## AlN (aluminum nitride), Li(Al)–Hf(Al), charge 0, spin 1/2, about C1 symmetry, nucleus: Li with 4 N at 1.92 to 2.26 Å, part of the defect, 2.26 Å from the atom with the most spin
HSE06 results
isotropic hyperfine constant a(⁷Li): -2.39 MHz
dipolar HFCC A_dip of ⁷Li (A∥ = A_iso + 2A_dip): 3.45 MHz
nuclear quadrupole coupling constant of lithium-7: -0.31 MHz
electric field gradient asymmetry parameter: 0.77
spin density integrated over the atom's Voronoi cell: 0.033 electrons
PAW-sphere p spin population of the atom: 0.003 electrons

## alpha-quartz SiO2 in P3221, Ge on Si's site next to interstitial Li, charge 0, spin 1/2, about C1 symmetry, nucleus: Li with 4 O at 1.83 to 2.00 Å and 1 Si at 2.58 Å, part of the defect, 2.75 Å from the atom with the most spin
r2SCAN on HSE06 geometries results
remark: this charge is never the stable one
isotropic hyperfine constant a(⁷Li): 0.22 MHz
dipolar HFCC A_dip of ⁷Li (A∥ = A_iso + 2A_dip): 1.06 MHz
nuclear quadrupole coupling constant of lithium-7: -0.15 MHz
spin density integrated over the atom's Voronoi cell: 0.002 electrons

## monoclinic HfO2 in P21/c, La on Hf's site next to interstitial Li, charge +2, spin 1, about C1 symmetry, nucleus: Li with 5 O at 1.80 to 2.26 Å and 3 Hf at 2.51 to 2.78 Å, part of the defect, 2.03 Å from the atom with the most spin
PBEsol on HSE06 geometries results
isotropic hyperfine constant a(⁷Li): -1.33 MHz
dipolar HFCC A_dip of ⁷Li (A∥ = A_iso + 2A_dip): -0.70 MHz
nuclear quadrupole coupling constant of lithium-7: 0.18 MHz
spin density integrated over the atom's Voronoi cell: -0.004 electrons

## monoclinic gallium oxide, Sn(Ga)–Li(Ga), charge +1, spin 1, on the Ga site with 4 O at a mean 1.84 Å and the Ga site with 6 O at a mean 2.00 Å, about Cs symmetry, nucleus: Li with 4 O at 1.83 to 1.93 Å, part of the defect, 1.93 Å from the atom with the most spin
PBEsol on HSE06 geometries results
isotropic hyperfine constant a(⁷Li): -2.52 MHz
dipolar HFCC A_dip of ⁷Li (A∥ = A_iso + 2A_dip): -0.80 MHz
nuclear quadrupole coupling constant of lithium-7: 0.18 MHz
spin density integrated over the atom's Voronoi cell: -0.006 electrons